Calculated properties

When LuAgSe2 (space group P212121) is calculated with DFT-r2SCAN, the highest hole effective mass in any crystal direction is 0.97 m₀, the vertical energy spacing from the valence band edge to the next band below is 0.35 eV, the closest approach in energy of the next band to the lowest conduction band in the vicinity of the CBM is 0.00 eV and the smallest energy separation to the next band among states near the valence band maximum is 0.26 eV.

When TlNbO3 (thallium niobate) (space group P4mm) is calculated with vdW-DF-cx, the mean atomic volume is 14 A^3/atom.

We ran the Bethe-Salpeter equation (on r2SCAN's bands, from G0W0's gap) on potassium Kurrol's salt (KPO3) (space group P21/c) (gap: G0W0) and found that its calculated E_opt (lowest bright exciton, QP gap from G0W0) is 7.49 eV.

When Ba2NiTiO5 (space group P63/mmc) is calculated with DFT-HSE06, the calculated energy band gap is 2.0 eV.

When ThAg2Tl2Te4 (space group C2/m) is calculated with r2SCAN+rVV10, the mean atomic volume is 32 A^3/atom.

We ran r2SCANh on InLaH6 (space group R-3) and found that its mean atomic volume is 11 A^3/atom.

When InNbFe2 (space group Fm-3m) is calculated with r2SCAN+rVV10, the mean atomic volume is 15 A^3/atom.

When Pt2PdLi2Na (space group P4/mmm) is calculated with DFT-r2SCAN, the E_f is -0.4 eV per atom.

We ran a symmetry test for piezoelectricity on LaNaSe2 (space group R-3m) and found that its (e31,f²/ε)_max is 0.0 GPa, its hydrostatic piezoelectric strain constant is 0.0 pC/N, its maximum shear piezoelectric coefficient is 0.0 pC/N and its highest piezoelectric coupling k² for thickness-shear vibration is 0.0 %.

When K2BeF4 (potassium tetrafluoroberyllate) (space group Pnma) is calculated with DFT-HSE06, the calculated lowest direct bandgap is 9.63 eV.

We ran r2SCAN+rVV10, averaged at 300 K on PtSnS (space group R3) and found that its average effective mass of holes is 0.46 m₀.

We ran DFT-r2SCAN on MgS (magnesium sulfide) (space group R3m) and found that its E_f is -1.6 eV per atom. When MgS (Fm-3m) is measured, the formation enthalpy is -346 kJ/mol (298.15 K).